Task: estimate the PET-OMat-S (machine-learned potential) result for SnSi2Ge3 [C222] (-2% biaxial strain in the (001) plane).
Answer: elastic strain energy 7.027 meV atom⁻¹ and average of the two in-plane principal stresses (tension taken as positive) -2.346 GPa

Task: estimate the PET-OMAD-S (machine-learned potential) result for ordered Zr0.5Ti0.5O2 [Cmmm] ((100) in-plane biaxial strain of -1.6%).
Answer: elastic strain energy 9.759 meV atom⁻¹ and average of the two in-plane principal stresses (tension taken as positive) -8.761 GPa

Task: estimate the MACE-MPA-0 (machine-learned potential) result for MoAg [Cmmm] ((100) in-plane biaxial strain of +2%).
Answer: elastic strain energy 1.882 meV atom⁻¹ and average of the two in-plane principal stresses (tension taken as positive) 0.848 GPa

Task: estimate the CHGNet 0.3.0+D3(BJ) (machine-learned potential) result for ordered Ge0.25Si0.75O2 [Pmmm] (uniaxially strained by -1.5% along [001]).
Answer: elastic strain energy 2.832 meV atom⁻¹ and uniaxial stress (tension positive) -7.460 GPa

Q: What does PET-OMAD-S (machine-learned potential) give for ordered Hf0.5Ti0.5TaSi4 [Pm] ((001) in-plane biaxial strain of -3.6%)?
A: The elastic strain energy is 38.64 meV atom⁻¹ and the average of the two in-plane principal stresses (tension taken as positive) is -12.11 GPa.

Task: estimate the PET-MAD-S 1.6 (machine-learned potential) result for Ti2NbVN4 [C2/m] ((001) biaxial strain, ε∥ = +3.6%, ε⊥ = 0).
Answer: elastic strain energy 45.27 meV atom⁻¹ and average of the two in-plane principal stresses (tension taken as positive) 19.16 GPa

Task: estimate the MACE-MPA-0 (machine-learned potential) result for AlSb (aluminum antimonide) ((001) in-plane biaxial strain of -0.8%).
Answer: elastic strain energy 0.865 meV atom⁻¹ and average of the two in-plane principal stresses (tension taken as positive) -0.583 GPa

Task: estimate the DFT-PBEsol result for ordered Si0.5Ge0.25Sn0.25 [R3m] (uniaxially strained by +2.4% along [1-100]).
Answer: elastic strain energy 4.507 meV atom⁻¹ and uniaxial stress (tension positive) 2.504 GPa

Task: estimate the PET-OMAD-S (machine-learned potential) result for Sr2Ca2As2O [Cmm2] ((100) in-plane biaxial strain of -2%).
Answer: elastic strain energy 7.211 meV atom⁻¹ and average of the two in-plane principal stresses (tension taken as positive) -2.445 GPa

Q: What does rev-vdW-DF2 give for h-BN [P63/mmc] (+0.8% uniaxial strain along [11-20])?
A: The elastic strain energy is 1.427 meV atom⁻¹ and the uniaxial stress (tension positive) is 6.590 GPa.

Task: estimate the DFT-PBEsol result for TiSi2O6 [C222] (+1.5% biaxial strain in the (001) plane).
Answer: elastic strain energy 2.169 meV atom⁻¹ and average of the two in-plane principal stresses (tension taken as positive) 1.613 GPa

Q: What does PET-OMAD-S (machine-learned potential) give for MgW [Cmmm] ((001) in-plane biaxial strain of +1.5%)?
A: The elastic strain energy is 9.192 meV atom⁻¹ and the average of the two in-plane principal stresses (tension taken as positive) is 5.774 GPa.